Simulation summary

RPBE ΔSCF on r2SCAN+rVV10 geometries predicts that a surface N atom (bonded to 5 Ta, and to Ti of the adsorbate; 0.6 Å below the adsorbate-free surface's top heavy atom) beside intact adsorbed Ti(OiPr)4 on bare, distorted (100) surface of cubic TaN (coverage = 0.65/nm2) (remark: its lab check passed, but had no case like this; the thin slab distorts; the surface is metastable, as it has a lower form; the slab is probably too thin, so it may be 0.4 eV off) has an E_B(N 1s) (E_F = 0, calibrated to one experimental line) of 398.31 eV and a N 1s BE shift from the substrate signal of -0.14 eV. RPBE predicts that VSi2 (vanadium disilicide) (P6222, hexagonal) (C40 crystal, shear plane (0001), shear direction [01-10], cell otherwise free to relax) has a true stress in shear at 1.4% strain of 1.82 GPa, a true stress in shear at 3.5% strain of 4.54 GPa, a true stress in shear at 7% strain of 8.98 GPa, a true stress in shear at 10.5% strain of 13.2 GPa, a true stress in shear at 14% strain of 17.1 GPa and a true stress in shear at 17.5% strain of 20.1 GPa. HSE06-D3(BJ)//r2SCAN+rVV10 with a ωB97M-V cluster correction predicts that the etch step (*O)SiF3 + CF4(g) → *OCF3 + SiF4(g) (CF4 breaking the last Si-O back bond; once the site has reacted with 1 HF) on F-terminated α-quartz SiO2(0001) (9.7 F/nm²) (simulation cell of 1.44 nm²) (remark: r2SCAN+rVV10 missed its lab check on barriers) has an intrinsic activation barrier (referenced to the adsorbed reactants) of 4.43 eV, a transition-state energy relative to the separated reactants of 4.30 eV, an E(TS) − E(adsorbed products) of 4.32 eV and an overall E_a (max. rise from any state to a later one, incl. desorption) of 4.43 eV. HSE gives C on O's site next to Si on Ga's site in beta-Ga2O3 (C2/m) (charge 0, spin 1/2, on the Ga site with 4 O at a mean 1.84 Å and the O site with 3 Ga at a mean 1.87 Å, about C1 symmetry, nucleus: O with 1 Si at 1.67 Å and 2 Ga at 2.01 to 2.06 Å, 2.8 Å from the atom with the most spin) a ¹⁷O A-tensor eigenvalue of smallest magnitude of -5.42 MHz, an intermediate-magnitude principal value of the ¹⁷O hyperfine tensor of -5.57 MHz, a ¹⁷O principal hyperfine coupling constant (largest in magnitude) of -17.2 MHz and a core contribution to the ¹⁷O Fermi contact term of 2.88 MHz. r²SCAN predicts that Ru at the coincidence-lattice interface between Rh(111) and Si-terminated 3C-SiC(111) (A = 0.75 nm² per solute, coincidence lattice of 4:3 surface meshes, azimuthal rotation 30°, SiC strained by 0.7% and 0.7%) (remark: not checked against measurements; an idealized interface, with no sites tried inside the SiC; the conductor would break within itself first; includes a transfer of charge that parted faces wouldn't have) has a solute segregation energy to the free SiC fracture surface relative to a substitutional site in bulk Rh (negative if bound) of 0.09 eV. transition-state theory on RPBE with r2SCAN+rVV10's prefactor predicts that an adsorbed Ti monomer on compressively strained Al(111) (3%, biaxial) (remark: not checked against measurements; functionals disagree on its spin) has a jump rate per path along the easiest diffusion direction at 25 °C of 1.4e+10 s⁻¹, a jump rate per path along the easiest diffusion direction at 100 °C of 4.2e+10 s⁻¹ and a jump rate per path along the easiest diffusion direction at 250 °C of 1.5e+11 s⁻¹. r²SCAN gives interstitial O near the interface of amorphous Al2O3 on amorphous InGa3Zn2O8 (0.2 Å into the amorphous InGa3Zn2O8 from interface 1, bonded to 1 O at charge +2, bonded to 2 Ga + 2 Zn at charge -2) (remark: one site in one model; the glass itself may hold the carrier; includes a wider rearrangement of the stack; the defect moves or rebonds away from this site; the same calculation in HSE06 missed its lab check) a +1/0 CTL referenced to the VBM of amorphous InGa3Zn2O8 of 0.80 eV. TASK on r2SCAN geometries gives GaAlAs2 (P-4m2) with Be on 3.12% of the Ga sites (3.4×10²⁰ cm⁻³) (ordered alloy, periodic array of neutral dopants, at the undoped r2SCAN lattice, no spin-orbit coupling) (remark: not checked against measurements) a dopant scattering strength for holes 0.17 eV from the band edge at scattering vector 0.48 Å⁻¹, as rms matrix element times cell volume of 25 eV Å³.